DFT results

At the SevenNet-0 (machine-learned potential) level, Ge₅Si₂C (P3m1) (under uniaxial strain of -1.5% in the [11-20] direction) shows an atomic volume of 19.3 Å³/atom.

According to DFT (r2SCAN), Ba₂STe (R3m) has an atomic volume of 50.8 Å³/atom.

At the DFT (LDA) level, RbK2InCl4 (P2/m) shows an atomic volume of 29.7 Å³/atom.

According to PET-MAD-S 1.6+D3(BJ) (machine-learned potential), MgHg3Te4 (P-43m) has an atomic volume of 34.4 Å³/atom.

At the PET-OMat-S (machine-learned potential) level, SiSn (P6₃mc) shows an atomic volume of 28.0 Å³/atom.

At the DFT (PBEsol) level, In4AsSb3 (Pmm2) shows an atomic volume of 33.0 Å³/atom.

At the rev-vdW-DF2 level, La₂AsSb (R-3m) shows an atomic volume of 32.2 Å³/atom.

According to PET-OMat-S (machine-learned potential), HfNb₂TiC₄ (P2/m) has an atomic volume of 11.4 Å³/atom.

At the DFT (LDA) level, RhPtSi (F-43m) shows an atomic volume of 14.3 Å³/atom.

According to HSE06+D3(BJ), HfZrS₃Te (Cm) has an atomic volume of 23.5 Å³/atom.

At the DFT (PBEsol) level, Y2MnCo2 (Immm) shows an atomic volume of 17.1 Å³/atom.

According to r2SCAN+D4, K₂MgBrClI₂ (Immm) has an atomic volume of 33.3 Å³/atom.

According to hybrid DFT (HSE06), CdSiN₂ (I-42d) (2 GPa) has an atomic volume of 11.6 Å³/atom.

At the PET-OMAD-S (machine-learned potential) level, Ga₂Al₂B₃As₇ (I-4m2) shows an atomic volume of 18.6 Å³/atom.

At the DFT (r2SCAN) level, Ti₃CN₂ (I4/mmm) shows an atomic volume of 9.7 Å³/atom.

At the rev-vdW-DF2 level, AlBN₂ (Cm) shows an atomic volume of 8.8 Å³/atom.

According to DFT (PBEsol), AlIn6GaN8 (P3m1) has an atomic volume of 14.3 Å³/atom.

At the PET-MAD-S 1.6 (machine-learned potential) level, MgP (P-6m2) shows an atomic volume of 18.9 Å³/atom.

According to DFT (LDA), AgCuBr₆ (P312) has an atomic volume of 23.7 Å³/atom.

According to DFT (r2SCAN), LaPtAsO (P4/nmm) has an atomic volume of 18.8 Å³/atom.

According to BEEF-vdW, YCo2Ge2 (I4/mmm) (-3% biaxial strain in the (001) plane) has an atomic volume of 15.4 Å³/atom.

According to PET-OMat-S (machine-learned potential), LaAg₂Au₂ (Immm) has an atomic volume of 22.2 Å³/atom.

At the r2SCAN+D3(BJ) level, CdPbSeTe (P3m1) shows an atomic volume of 33.8 Å³/atom.

At the PET-OMAD-S+D3(BJ) (machine-learned potential) level, Mo₂S₂SeTe (Cm) shows an atomic volume of 18.2 Å³/atom.